crystal & case & theory & remark & thermodynamic threshold (T = 0 K) [eV] \\
\hline
the gas-phase ion-pair formation e⁻ + InMe2(OSiH3) → InMe(OSiH3)⁺ + CH3⁻ + e⁻ & - & r2SCAN-D4//ωB97X-D3(BJ) & not checked against measurements & 9.34 \\
the gas-phase dissociative ionization e⁻ + GaH3(SMe2) → GaH2(SMe2)⁺ + H + 2 e⁻ & - & CCSD(T)//ωB97X-D3(BJ) & not checked against measurements & 9.06 \\
process TaFCl$_{3}$(g) + e⁻ → TaCl$_{3}$(g) + F⁺(g) + 2e⁻ & - & r2SCAN-D4//ωB97X-D3(BJ) & not checked against measurements; a ground state's spin is unsure & 23.49 \\
gas-phase dissociative electron attachment e⁻ + SeCl(OiPr) → SeCl + OiPr⁻ & - & ωB97M-V//ωB97X-D3(BJ) & not checked against measurements & 0.63 \\
the gas-phase dissociative ionization e⁻ + AlH(NH3) → Al(NH3)⁺ + H + 2 e⁻ & - & B2GP-PLYP-D3(BJ)//ωB97X-D3(BJ) & not checked against measurements & 7.86 \\
the gas-phase dissociative electron attachment e⁻ + SiCl2(NH2) → SiCl2⁻ + NH2 & - & CCSD(T)//ωB97X-D3(BJ) & not checked against measurements & 1.56 \\
the gas-phase dissociative ionization e⁻ + HfCl(NH2)2 → HfCl(NH2) + NH2⁺ + 2 e⁻ & - & ωB97M-V//ωB97X-D3(BJ) & not checked against measurements; the spin-orbit correction may lower a closed shell slightly too much & 15.47 \\
polar dissociation of an isolated COBr molecule to CO⁺ and Br⁻ by electron impact & - & PBE0-D3(BJ)//ωB97X-D3(BJ) & not checked against measurements & 10.93 \\
gas-phase dissociative ionization e⁻ + Zn(OEt)2 → Zn(OEt) + OEt⁺ (rearranged) + 2 e⁻ & - & r2SCAN-D4//ωB97X-D3(BJ) & not checked against measurements & 9.78 \\
gas-phase dissociative electron attachment e⁻ + IrMeF2 → IrMeF⁻ (rearranged) + F & - & B2GP-PLYP-D3(BJ)//ωB97X-D3(BJ) & not checked against measurements; a ground state's spin is unsure & 1.97 \\
gas-phase ion-pair formation e⁻ + Cu(hfac) → Cu⁺ + hfac⁻ + e⁻ & hfac: hexafluoroacetylacetonato & B2GP-PLYP-D3(BJ)//ωB97X-D3(BJ) & not checked against measurements & 7.60 \\
GeCl$_{2}$(O$_{2}$CH)⁺ + Cl + 2e⁻ channel in electron ionization of gaseous GeCl$_{3}$(O$_{2}$CH) & - & ωB97M-V//ωB97X-D3(BJ) & not checked against measurements & 11.35 \\
the gas-phase ion-pair formation e⁻ + W(PH3) → W⁻ + PH3⁺ + e⁻ & - & CCSD(T)//ωB97X-D3(BJ) & not checked against measurements; includes a large, rough spin-orbit shift; a ground state's spin is unsure; the neutral has a lower form & 9.58 \\
the gas-phase dissociative electron attachment e⁻ + GeHF2 → GeHF⁻ + F & - & B2GP-PLYP-D3(BJ)//ωB97X-D3(BJ) & not checked against measurements & 2.95 \\
polar dissociation of an isolated FeO(OH)$_{2}$ molecule to Fe(OH)$_{2}$⁺ and O⁻ by electron impact & - & ωB97M-V//ωB97X-D3(BJ) & not checked against measurements; unsure, as CCSD(T) disagrees; the double hybrid and the other functionals disagree & 10.19 \\
gas-phase dissociative ionization e⁻ + GaMe(CF3) → GaMe⁺ + CF3 + 2 e⁻ & - & PBE0-D3(BJ)//ωB97X-D3(BJ) & not checked against measurements & 9.12 \\
gas-phase dissociative ionization e⁻ + InMe(OMe) → In(OMe)⁺ + CH3 + 2 e⁻ & - & r2SCAN-D4//ωB97X-D3(BJ) & not checked against measurements & 8.88 \\
gas-phase EI fragmentation pathway RhCl2(NH2) + e⁻ → RhCl(NH2) + Cl⁺ + 2e⁻ & - & B2GP-PLYP-D3(BJ)//ωB97X-D3(BJ) & not checked against measurements; a ground state's spin is unsure & 15.90 \\
electron-induced cleavage of a free SbCl$_{2}$(NCO) molecule into neutral SbCl$_{2}$, the NCO⁺ fragment ion and 2 outgoing electrons & - & r2SCAN-D4//ωB97X-D3(BJ) & not checked against measurements & 14.99 \\
gas-phase dissociative electron attachment e⁻ + RhMe(CO) → RhMe⁻ + CO & - & r2SCAN-D4//ωB97X-D3(BJ) & not checked against measurements & 1.53 \\
dissociative electron capture by gaseous PtCl2(CO) to give PtCl(CO)⁻ and atomic chlorine & - & ωB97M-V//ωB97X-D3(BJ) & not checked against measurements & -0.93 \\
SbFBr⁺ + Br + 2e⁻ channel in electron ionization of gaseous SbFBr$_{2}$ & - & ωB97M-V//ωB97X-D3(BJ) & not checked against measurements & 11.13 \\
gas-phase dissociative ionization e⁻ + PhEt → C8H9⁺ (SMILES C[CH]c1ccccc1) + H + 2 e⁻ & parent molecule: ethylbenzene & B2GP-PLYP-D3(BJ)//ωB97X-D3(BJ) & this method's mean absolute error is over its lab check's limit & 10.33 \\
gas-phase dissociative ionization e⁻ + Mo(NMe2) → Mo⁺ + NMe2 + 2 e⁻ & - & r2SCAN-D4//ωB97X-D3(BJ) & not checked against measurements & 9.54 \\
the gas-phase dissociative electron attachment e⁻ + TeCl(OiPr) → Te(OiPr)⁻ + Cl & - & CCSD(T)//ωB97X-D3(BJ) & not checked against measurements & 0.82 \\
gas-phase dissociative ionization e⁻ + Mn(EtCp)2 → Mn(EtCp)⁺ + EtCp + 2 e⁻ & - & PBE0-D3(BJ)//ωB97X-D3(BJ) & not checked against measurements; a ground state's spin is unsure & 9.08 \\
gas-phase dissociative electron attachment e⁻ + TiCl3(OEt) → TiCl3⁻ + OEt & - & r2SCAN-D4//ωB97X-D3(BJ) & not checked against measurements; a structure keeps a stray imaginary mode & 2.33 \\
gas-phase dissociative ionization e⁻ + nPrCHO → CH3CH2CHCHO + H⁺ + 2 e⁻ & parent molecule: butanal & PBE0-D3(BJ)//ωB97X-D3(BJ) & - & 17.26 \\
the gas-phase ion-pair formation e⁻ + GaEt2Cl → GaEtCl⁻ + C2H5⁺ + e⁻ & - & B2GP-PLYP-D3(BJ)//ωB97X-D3(BJ) & not checked against measurements & 9.19 \\
Si(SiH$_{3}$)⁺ + F + 2e⁻ channel in electron ionization of gaseous Si(SiH$_{3}$)F & - & r2SCAN-D4//ωB97X-D3(BJ) & not checked against measurements & 13.74 \\
process IrClBr$_{2}$(g) + e⁻ → IrBr$_{2}$(g) + Cl⁺(g) + 2e⁻ & - & CCSD(T)//ωB97X-D3(BJ) & not checked against measurements & 15.39 \\
the gas-phase dissociative ionization e⁻ + Ni(CO)4 → Ni(CO)3 + CO⁺ + 2 e⁻ & - & ωB97M-V//ωB97X-D3(BJ) & not checked against measurements & 15.19 \\